Computed values

a calculation of effective masses (r²SCAN on HSE06's structure, without spin-orbit coupling) predicts that CdSbS2Cl [Pnma, #62] has a lowest hole effective mass in any crystal direction of 2.08 m_0, a maximum eigenvalue of the hole effective-mass tensor of 3.35 m_0, a splitting between the top two valence bands at the VBM of 0.08 eV, a minimum interband spacing to the next-higher band over near-edge electron states of 0.00 eV, a minimum VB1–VB2 splitting over states near the VBM of 0.00 eV and an energy separation between the CBM and the opposite-spin conduction band edge of 0.00 eV.